Calculated properties

Lu3MoSm3Te2 (No. 38) by DFT-r2SCAN → volume 27.8 Å³/atom
Ba2O6ScU (No. 225) by r2SCAN+U → density 7.03 g/cm³, energy above competing phases -78 meV/atom
B4HfTi (No. 191) by DFT-PBEsol → mean linear thermal expansion at 300 K in the full quasi-harmonic approximation by PBEsol 5.0 10⁻⁶/K, share of the other modes' expansion at 300 K that stiffening modes cancel, by PBEsol 0.0 %
AlO4V (No. 109) by DFT-r2SCAN → formation energy -2.77 eV/atom
Na3AlP2 (Ibam) by r2SCANh → net magnetic moment 0.00 μB/atom
Ge3Ni3Ta10 (No. 42) by DFT-r2SCAN → volume 15.8 Å³/atom
C2Cd4Ti3 (No. 166), spin-restricted by DFT-r2SCAN → bulk modulus 106 GPa
Ca3Lu4O11Sr2 (No. 12), temperature: 2400 by PET-MAD → mean linear thermal expansion from 300 K to 2400 K in dynamics under a universal potential 13.9 10⁻⁶/K, largest less least expansion among the cell's axes, from 300 K to 2400 K, in dynamics under a universal potential 2.6 10⁻⁶/K
Li3Ni5O10 (C2/m) by r2SCAN+U (remark: the magnetic order is undecided) → net magnetic moment 0.06 μB/atom
CCaF2O3Ra (No. 194) by DFT-r2SCAN → net magnetic moment 0.00 μB/atom
AlO6RbTi2 (No. 63) by r2SCAN+rVV10 → formation energy -3.20 eV/atom
As4Ba3Si2 (No. 15) by DFT-HSE06 → theoretical least direct gap 1.41 eV
Ru4SnSi3 (R3), no spin by DFT-r2SCAN → density 8.92 g/cm³, cohesive energy 5.72 eV/atom
Fe2Ni5Si (No. 123) by DFT-r2SCAN → net magnetic moment 1.00 μB/atom
RbInH2 (C2/m) by DFT-HSE06 → theoretical band gap 2.05 eV
SbSe3Tl3 (No. 160) by optB86b-vdW → energy above competing phases 21 meV/atom
AgAs2O6 (No. 12), double counting: following, kelvin: 600 by PBEsol+DMFT at 600 K → magnetic ions' share of the states at the poorer edge of that gap 46 %
LiNa3 (No. 223) by DFT-r2SCAN → net magnetic moment 0.00 μB/atom
AgI6Na2Sb (No. 146) by HSE06, on r2SCAN's cells → HSE06 gap's slope with pressure 34.7 meV per GPa
As2RuZr6 (No. 189) by DFT-r2SCAN → density 7.41 g/cm³, cohesive energy 5.95 eV/atom, states at Fermi level 1.09 per eV per atom
B4Re4Y (No. 86) by DFT-r2SCAN → formation energy -0.42 eV/atom
NaMn3O6 (Cmcm) by r2SCAN+U → formation energy -1.95 eV/atom
MgNa6S4 (No. 186) by DFT-r2SCAN → net magnetic moment 0.00 μB/atom
wolframite-type GaO4Ta (No. 13) by DFT-r2SCAN → bulk modulus 224 GPa